When ZrNF (F4̄3m) is calculated with SevenNet-0+D3(BJ) (machine-learned potential), the E_f is -2.29 eV per atom.
When an AgCuS₂(010) slab (P2₁/c) (d_slab = 7.0 Å) is calculated with PBEsol+D3(BJ), the ionisation energy is 5.42 eV.